DFT results

According to r2SCAN ΔSCF on HSE06 geometries, an added Mg atom (bonded to 5 O at 2.10 to 2.22 Å and 1 H at 2.14 Å; 3.7 Å into the bixbyite In2O3 from the interface) at Mg on In's site with added H (charge 0; 3.8 Å into the bixbyite In2O3 from the interface) in a stack of amorphous Al2O3 on bixbyite In2O3(001) (remark: atoms' shifts narrowly missed their lab check; one small model of the interface) has a core-level Mg 2p binding energy (from the valence band maximum of bixbyite In2O3, calibrated to one measured line) of 47.75 eV.